compound & case & functional & remark & Bader charge of the reacting O atom at the transition state [e] & Bader charge of the reacting Ru atom at the transition state [e] & Bader charge of the reacting C atom at the transition state [e] \\
\hline
amorphous TiO$_2$ with 4.1×10¹⁴ OH/cm² & reaction RuCpEt(CO)2 → Ru(C5H5)Et(CO)* + CO (RuCpEt(CO)2 = dicarbonyl(cyclopentadienyl)(ethyl)ruthenium), in-plane cell area 1.46 nm² & r²SCAN+rVV10 & one patch of a glass that a learned potential made & -1.18 & 0.86 & 1.00 \\